Calculated properties

hexagonal B₂Zr (P6/mmm, hexagonal), V_B–F complex | PBEsol on rescaled r²SCAN geometries (remark: not checked against measurements) | base-10 logarithm of the number of vacancies per host atom needed to bind half of the fluorine atoms at 100 °C: -46.3 | base-10 logarithm of the number of vacancies per host atom needed to bind half of the fluorine atoms at 400 °C: -25.9 | base-10 logarithm of the number of vacancies per host atom needed to bind half of the fluorine atoms at 800 °C: -16.5
MoC (P-6m2), F trapped at a vacancy of Mo | PBEsol on rescaled r²SCAN geometries (remark: not checked against measurements) | base-10 logarithm of the number of vacancies per host atom needed to bind half of the fluorine atoms at 100 °C: -52.8 | base-10 logarithm of the number of vacancies per host atom needed to bind half of the fluorine atoms at 400 °C: -29.6 | base-10 logarithm of the number of vacancies per host atom needed to bind half of the fluorine atoms at 800 °C: -18.8